DFT results

an O vacancy near the interface of La-doped HfO2/SiO2 on Si(001), 0.2 Å into the amorphous HfO2 from interface 2, the first interface of SiO2 with HfO2, total charge 0, reaction: the O vacancy + H2 → 2 H on its cations by r²SCAN+rVV10 (remark: one path at one site in one model; the bonds that change differ from those named; not checked against measurements) -> activation energy of the forward reaction 0.27 eV, activation energy for the reverse reaction, Ea,r 0.65 eV, reaction energy ΔEr (EFS − EIS) -0.38 eV
regular In-O bond near the boundary between an amorphous SiO₂ layer and its amorphous InGaZnO₄ underlayer (model 2), 0.2 Å into the amorphous SiO2 from interface 2, total charge 0, reaction: In-O + H2O → In-OH + H-O by r²SCAN (remark: one path at one site in one model; the bonds that change differ from those named; the reactants have a lower arrangement; not checked against measurements) -> activation energy of the forward reaction 0.73 eV, reaction energy ΔEr (EFS − EIS) 0.20 eV
an O vacancy near the interface of SiO2 on the polar faces of 4H-SiC, 3.1 Å into the amorphous SiO2 from interface 1, the Si face, (0001), of 4H-SiC against SiO2, total charge 0, reaction: Si-Si + H2 → Si-H + H-Si by RPBE (remark: one path at one site in one model; not checked against measurements) -> activation energy of the forward reaction 1.52 eV, activation energy for the reverse reaction, Ea,r 2.31 eV, reaction energy ΔEr (EFS − EIS) -0.79 eV
Si dangling bond back-bonded to three Si atoms near the SiO₂/Si(001) interface (model 3), 0.8 Å into the Si from interface 2, total charge -1, reaction: Si-H + H in a bond of the channel → bare Si + H2 by r²SCAN (remark: one path at one site in one model; the bonds that change differ from those named; the reactants have a lower arrangement; the same calculation in HSE06 missed its lab check) -> activation energy of the forward reaction 0.81 eV
Si3≡Si• dangling bond near the Si₂N₂O/Si(001) interface, 1.0 Å into the Si from interface 2, total charge 0, reaction: Si-H + HF → Si-F + H2 by HISS (remark: one path at one site in one model; the bonds that change differ from those named; not checked against measurements) -> activation energy of the forward reaction 1.73 eV, activation energy for the reverse reaction, Ea,r 2.26 eV, reaction energy ΔEr (EFS − EIS) -0.54 eV
oxygen vacancy near the interface between a HfO₂/SiO₂ stack and Si₀.₇₅Ge₀.₂₅(001) strained to the silicon lattice, 0.3 Å into the Si0.75Ge0.25 from interface 1, the upper (001) face of Si0.75Ge0.25 against SiO2, total charge +1, reaction: Si-H-Si → Si-Si + H on a nearby anion by HISS (remark: one path at one site in one model; not checked against measurements) -> activation energy of the forward reaction 2.42 eV
threefold-coordinated Si atom bonded to two Si and one O, close to the Al₂O₃/Si(001) interface, 0.6 Å into the Si from interface 1, the upper (001) face of Si against Al2O3, total charge 0, reaction: Si-H + HF → Si-F + H2 by r²SCAN+rVV10 (remark: one path at one site in one model; not checked against measurements) -> activation energy of the forward reaction 1.64 eV, activation energy for the reverse reaction, Ea,r 1.44 eV, reaction energy ΔEr (EFS − EIS) 0.21 eV
O dangling bond (backed by one Si) near the interface of SiO2 on Si0.75Ge0.25(001) strained to Si, 5.3 Å into the amorphous SiO2 from interface 1, total charge 0, reaction: O-H → bare O + H on a nearby anion by HISS (remark: one path at one site in one model; not checked against measurements) -> activation energy of the forward reaction 3.08 eV, activation energy for the reverse reaction, Ea,r 0.51 eV, reaction energy ΔEr (EFS − EIS) 2.57 eV
regular In-O bond near the interface of amorphous Al₂O₃ on bixbyite In₂O₃(001), 0.6 Å into the bixbyite In2O3 from interface 2, total charge 0, reaction: In-O + H2O → In-OH + H-O by HISS (remark: one path at one site in one model; the reactants have a lower arrangement; not checked against measurements) -> activation energy of the forward reaction 0.73 eV, reaction energy ΔEr (EFS − EIS) 0.42 eV
V_O near the a-HfO₂/a-In₃GaZn₂O₈ interface, 1.2 Å into the amorphous HfO2 from interface 2, total charge +1, reaction: H in the O vacancy → the vacancy + H on a nearby anion by r²SCAN (remark: one path at one site in one model; not checked against measurements) -> activation energy of the forward reaction 1.69 eV
germanium dangling bond with two O back-bonds and one Ge back-bond near the GeO₂/Ge(001) interface (model no. 2), 1.1 Å into the amorphous GeO2 from interface 1, total charge 0, reaction: Ge• + H2O → Ge-OH + H by RPBE (remark: one path at one site in one model; the released atom ends up bonded, not free; an end point may not be fully relaxed; more than one step, with one saddle converged; the path dips below its start; not checked against measurements) -> activation energy of the forward reaction 1.65 eV
nitrogen vacancy (V_N) close to the interface of single-layer MoS₂ with h-BN, 1.8 Å into the h-BN from interface 1, total charge +2, reaction: H in the N vacancy → the vacancy + H on a nearby anion by HSE06+D3(BJ) (remark: one path at one site in one model; more than one step, with one saddle converged; not checked against measurements) -> activation energy of the forward reaction 1.39 eV, activation energy for the reverse reaction, Ea,r 0.74 eV